Calculations on the band of the O-H stretch of weakly hydrogen-bonded OH bonded to Hf (one mode per cell) at the reacting site after the step O-Hf(C5H5)(NMe2)(OH)* + H2O → O-Hf(C5H5)(OH)2* + HNMe2 (earlier: HfCp(NMe2)3 binds at O-H and loses NMe2 as HNMe2, then H2O replaces the grafted group's NMe2 with OH, releasing HNMe2) on SiO2(101) (α-cristobalite, 4.9 single silanols/nm²) (1.6 nm² cell) with DFT (PBEsol) (remark: not checked against measurements; the product may have lower forms; rough, from few k-points) yield an in-plane IR intensity per cell (x + y) of 370 km/mol. Calculations on the band of the symmetric Si-H stretch of SiH3 bonded to Si (2 modes per cell) at the reacting site after the step Si2H6(g) → SiH3* + SiH3* (at two neighbouring top atoms (bare Si and bare Si)) on otherwise H-covered Si(111) (1.2 nm² cell) with rev-vdW-DF2 (remark: not checked against measurements; the product may have lower forms) yield a surface-normal component of the infrared intensity per cell of 34 km/mol.